When one Pd atom on suspended single-layer 1T-SnS2 with a closest-spaced pair of V_S, one per face is calculated with r²SCAN+rVV10 (remark: not checked against measurements), the barrier to pass through the sheet from where it lands is 1.56 eV.

We ran rev-vdW-DF2 on r²SCAN+rVV10 geometries on one N atom on free-standing pristine monolayer 1H-WS2 (remark: r2SCAN+rVV10 missed the one such barrier measured; bonds of the sheet break open; a trap on the path costs more to leave; the atom probably desorbs more easily than it passes; partly strain, at r2SCAN+rVV10's lattice constant) and found that its barrier to pass through the sheet from where it lands is 1.18 eV.

We ran r²SCAN+rVV10 on one V atom on a substrate-free 1H-WSe2 single layer with an isolated Se vacancy in the upper atomic plane of Se (remark: not checked against measurements; from below, a trap on the path costs more to leave) and found that its barrier to pass through the sheet from where it lands (from above) is 2.97 eV and its barrier to pass through the sheet from where it lands (from below) is 0.82 eV.

We ran rev-vdW-DF2 on r²SCAN+rVV10 geometries on one Ga atom on free-standing pristine monolayer 1H-MoS2 (remark: not checked against measurements) and found that its barrier to pass through the sheet from where it lands is 5.25 eV.

When one Ru atom on free-standing monolayer h-BN with a six-atom hole (one ring) whose 6 rim atoms each carry one H is calculated with rev-vdW-DF2 on r²SCAN+rVV10 geometries (remark: not checked against measurements; a lower site may be missing; the atom pulls one of the sheet's from its place; a trap on the path costs more to leave; leaving the opening costs more), the barrier to pass through the sheet from where it lands is 0.37 eV.

When one Nb atom on free-standing pristine monolayer GaSe is calculated with rev-vdW-DF2 on r²SCAN+rVV10 geometries (remark: not checked against measurements; the top is a crossing of two electronic states; a trap on the path costs more to leave; the highest hop lies on one face, not in the crossing; this method shows no barrier at that structure), the barrier to pass through the sheet from where it lands is -0.07 eV.

We ran r²SCAN+rVV10 on lone Ni atom on a free-standing 1H-MoS2 sheet, one layer thick, with Nb substituting for one Mo (remark: not checked against measurements; the path crosses beside the opening) and found that its barrier to pass through the sheet from where it lands is 3.37 eV.

When one Sb atom on suspended single-layer 1T-TiS2 with a closest-spaced pair of V_S, one per face is calculated with r²SCAN+rVV10 (remark: not checked against measurements; the empty opening is metastable), the barrier to pass through the sheet from where it lands is 1.09 eV.

We ran HSE06+rVV10 on r²SCAN+rVV10 geometries on single Ca atom on free-standing monolayer 1H-MoS2 with one S of the top layer substituted by O (remark: not checked against measurements; assumes that the spin changes freely) and found that its barrier to pass through the sheet from where it lands (from above) is 6.11 eV and its barrier to pass through the sheet from where it lands (from below) is 5.19 eV.

We ran rev-vdW-DF2 on r²SCAN+rVV10 geometries on one Ta atom on suspended single-layer 1H-MoTe2 containing one Mo vacancy (remark: not checked against measurements; a trap on the path costs more to leave; leaving the opening costs more) and found that its barrier to pass through the sheet from where it lands is 0.09 eV.

When Al adatom on free-standing graphene with a divacancy having 4 edge C atoms substituted by N is calculated with r²SCAN+rVV10 (remark: not checked against measurements; the atom falls into the opening, which then holds it; leaving the opening costs more), the barrier to pass through the sheet from where it lands is 0.00 eV.

When one Ni adatom on freestanding intact graphene with the in-plane lattice expanded by 2% biaxially is calculated with RPBE on r²SCAN+rVV10 geometries (remark: not checked against measurements), the barrier to pass through the sheet from where it lands is 7.31 eV.

When one Cr atom on a perfect hexagonal SiO2 bilayer sheet without a substrate is calculated with HSE06+rVV10 on r²SCAN+rVV10 geometries (remark: not checked against measurements), the barrier to pass through the sheet from where it lands is 0.65 eV.

When single Pt atom on freestanding graphene with a divacancy whose 4 edge carbons each bind a single H is calculated with RPBE on r²SCAN+rVV10 geometries (remark: not checked against measurements; a trap on the path costs more to leave; the highest hop lies on one face, not in the crossing), the barrier to pass through the sheet from where it lands is 1.22 eV.

We ran r²SCAN+rVV10 on rev-vdW-DF2 geometries on Ni/1H-NbS2 free-standing monolayer with one S2 double vacancy, both S atoms of a column removed (one Ni atom) (remark: not checked against measurements; noisy, as this method makes the sheet falsely magnetic) and found that its barrier to pass through the sheet from where it lands is 0.98 eV.

We ran rev-vdW-DF2 on r²SCAN+rVV10 geometries on single Li atom on free-standing monolayer 1H-MoS2 with one S of the top layer substituted by O (remark: not checked against measurements) and found that its barrier to pass through the sheet from where it lands (from above) is 5.12 eV and its barrier to pass through the sheet from where it lands (from below) is 4.71 eV.

We ran r²SCAN+rVV10 on one Li atom on free-standing monolayer 1H-WSe2 with two neighbouring empty Se columns (remark: not checked against measurements; assumes that the spin changes freely) and found that its barrier to pass through the sheet from where it lands is 1.28 eV.

When one Li atom on a perfect, vacancy-free 1T-SnS2 ML sheet (freestanding) is calculated with r²SCAN+rVV10 (remark: not checked against measurements), the barrier to pass through the sheet from where it lands is 3.02 eV.

We ran r²SCAN+rVV10 on one Pb atom on a perfect hexagonal SiO2 bilayer sheet without a substrate (remark: not checked against measurements) and found that its barrier to pass through the sheet from where it lands is 1.92 eV.

When single Cr atom on free-standing monolayer 1H-MoTe2 with one Te of the top layer substituted by O is calculated with r²SCAN+rVV10 (remark: not checked against measurements; a trap on the path costs more to leave; assumes that the spin changes freely), the barrier to pass through the sheet from where it lands (from above) is 1.35 eV and the barrier to pass through the sheet from where it lands (from below) is 0.89 eV.

We ran RPBE on r²SCAN+rVV10 geometries on h-BN monolayer, free-standing, with a 21.8° tilt grain boundary of 5- and 7-membered rings with like-atom N-N bonds, and one Ta atom (remark: not checked against measurements; a trap on the path costs more to leave; from below, a trap on the path costs more to leave) and found that its barrier to pass through the sheet from where it lands (from above) is 1.02 eV and its barrier to pass through the sheet from where it lands (from below) is 1.37 eV.

We ran rev-vdW-DF2 on r²SCAN+rVV10 geometries on Ni single atom + V_Se(top) in free-standing 1H-MoSe2 monolayer (remark: not checked against measurements) and found that its barrier to pass through the sheet from where it lands (from above) is 2.64 eV and its barrier to pass through the sheet from where it lands (from below) is 1.15 eV.

When one Hf atom on a perfect, vacancy-free 1T-TiS2 ML sheet (freestanding) is calculated with HSE06+rVV10 on r²SCAN+rVV10 geometries (remark: not checked against measurements; a trap on the path costs more to leave), the barrier to pass through the sheet from where it lands is 0.95 eV.

We ran HSE06+rVV10 on r²SCAN+rVV10 geometries on one Mn atom on suspended single-layer 1T-TiS2 with a closest-spaced pair of V_S, one per face (remark: not checked against measurements; the empty opening is metastable) and found that its barrier to pass through the sheet from where it lands is 1.43 eV.